When TmFeGe₃ (Pm-3m, no. 221) is calculated with PBE, the energy of formation is -0.28 eV/atom.
When ordered InSe₀.₁₂₅S₀.₁₂₅Te₀.₇₅ (Cmm2, no. 35) (+3% uniaxial strain along [001]) is calculated with SCAN, the calculated band gap is 0.36 eV.
When Sc₂Fe₂N₃Cl₃ (P-6m2, no. 187) is calculated with PBE (remark: not the ground state), the density of states within about 0.2 eV of the Fermi level is 0.677 states/eV per atom, the spin polarisation near the Fermi level is -62.83 % and the largest spin moment on one atom is 3.244 μB.
We ran PBE+U on Pb₂MnB₂O₆ (P2₁/c, no. 14) and found that its largest spin moment on one atom is 4.610 μB.
When CuCrNI (R3m, no. 160) (at 4 GPa) is calculated with r2SCAN+rVV10 (remark: not the ground state), the density of states within about 0.2 eV of the Fermi level is 0.497 states/eV per atom, the mean Fermi velocity is 2.622 10⁵ m/s, the spin polarisation near the Fermi level is 77.54 % and the largest spin moment on one atom is 3.227 μB.
We ran rev-vdW-DF2 on PbZnSSe (P-6m2, no. 187) and found that its density is 5.388 g/cm³, its mean distance to the nearest neighbour is 2.530 Å, its lattice constant a is 4.031 Å, its lattice constant c is 16.80 Å and its mean distance from the Pb site to its 3 nearest neighbours is 2.723 Å.
When ordered Mg₀.₅Zn₀.₅Se (R3m, no. 160) (+3% uniaxial strain along [0001]) is calculated with PBEsol, the calculated smallest direct gap is 1.463 eV.
When Ti₂TaPd₃Ge₃ (Amm2, no. 38) is calculated with LAK, the density of states within about 0.2 eV of the Fermi level is 0.449 states/eV per atom.